Computed values

ScIn3S6 [R3] / r2SCAN+rVV10 / CB to CB+1 separation ΔE at the CBM k-point: 1.38 eV / minimum energy spacing between the highest and second-highest valence bands near the band edge: 0.03 eV / hole effective mass in the lightest direction: 1.38 m₀ / highest hole effective mass in any crystal direction: 1.38 m₀ / depth of the highest opposite-spin valence state below the valence band maximum: 0.00 eV / energy separation to the next band at the valence band maximum: 0.21 eV